Simulation summary

At the PBE level, a sheet of NbOBrI (C2) (1 layer) shows an ionization potential of 5.58 eV.
According to PBE+D3(BJ), an atomically thin sheet of Bi$_{4}$Sb$_{2}$Se$_{3}$Te$_{6}$ (Cm) (layer count 1) (remark: doubtful) has an ionization potential of 5.14 eV.
At the HSE06@PBE level, a Sn$_{3}$Ge$_{3}$SeS$_{2}$Te$_{3}$(0 1 0) slab (Cm) (film 18.6 angstroms in thickness) shows an ionization potential of 4.70 eV.
At the r²SCAN+rVV10 level, a PbSn$_{4}$Se$_{5}$(1 0 0) slab (I4/mmm) (film 8.5 angstroms in thickness) shows an ionization potential of 4.65 eV.
At the r2SCAN level, a K$_{2}$PtC$_{2}$(11$\bar{2}$0) slab (P$\bar{3}$m1) (film 10.2 angstroms in thickness) shows an ionization potential of 2.23 eV.
According to WC, an atomically thin sheet of WMoSe$_{4}$ has an ionization potential of 5.47 eV.
According to HSE06, a Mg$_{3}$ZnO$_{4}$(0 1 0) slab (C2/m) (film 4.5 angstroms in thickness) has an ionization potential of 5.20 eV.
According to revTPSS, a S atom occupying a Se lattice site ($\mathrm{S_{Se}}$) (6-fold site) in a sheet of Sb$_{4}$Se$_{3}$Te$_{3}$ (1 out of 6) has an ionization potential of 5.23 eV.